Zn2TiSnO6 (R3) by rigid-ion Morse (force field) => energy of mixing from ZnTiO3 and ZnSnO3 in the R3c structure 0.620 meV/atom